compound; system; method; remark; infrared intensity gained (per cell, as that of one line of the same height) [km/mol]
hydroxylated α-cristobalite SiO2(101) (single silanols, 4.9 OH/nm²); "gain peak (mostly the O-H stretch of hydrogen-bonded OH bonded to Si; the lower in wavenumber of 2 such) in the infrared difference spectrum (after less before, reacting groups only, field normal to the surface, 20 cm-1 line width) of the step O-HfCl3* + glycol → O-HfCl2(OCH2CH2OH)* + HCl (earlier: HfCl4 binds at O-H and loses Cl as HCl), cell area 1.6 nm²"; r2SCAN+rVV10; "not checked against measurements; the product may have lower forms"; 260
OH-terminated amorphous InGaZnO4 (6.9 OH nm⁻²); gain peak (mostly the O-H stretch of OH bonded to Ga) in the infrared difference spectrum (after less before, reacting groups only, field normal to the surface, 20 cm-1 line width) of the step O-AlCl2* + H2O → O-AlCl(OH)* + HCl (earlier: AlCl3 monomer binds at O-H and loses Cl as HCl), cell area 1.2 nm²; r2SCAN+rVV10; "not checked against measurements; one small patch, and a learned potential made the glass; noisy force constants; the product may have lower forms"; 5.0
bare Ru(0001); gain peak (mostly the symmetric C-H stretch of CH3 bonded to C) in the infrared difference spectrum (after less before, reacting groups only, field normal to the surface, 20 cm-1 line width) of the step AlMe2(OiPr) → AlMe(OiPr)* + Me*, 1.0 nm² cell; r2SCAN+rVV10; "not checked against measurements; the product may have lower forms"; 7.8
Si(111) slab with a single H atom adsorbed on every top-layer atom; gain peak (mostly the antisymmetric C-H stretch of CH3 bonded to Si) in the infrared difference spectrum (after less before, reacting groups only, field normal to the surface, 20 cm-1 line width) of the step Si-H* + SiMe3(NMe2) → Si-SiMe3* + HNMe2, cell area 1.2 nm²; r2SCAN+rVV10; "not checked against measurements; the product may have lower forms"; 14
β-Si3N4(0001) with 6.0 NH2 and 6.0 NH per nm²; "gain peak (mostly the Mo-N stretch of N bonded to Mo and Si) in the infrared difference spectrum (after less before, reacting groups only, field normal to the surface, 20 cm-1 line width) of the step N-MoF5* + NH3 → N-MoF4(NH2)* + HF (earlier: MoF6 binds at N-H and loses F as HF; one surface proton had also moved), 1.5 nm² cell"; r2SCAN+rVV10; "not checked against measurements; the product may have lower forms"; 150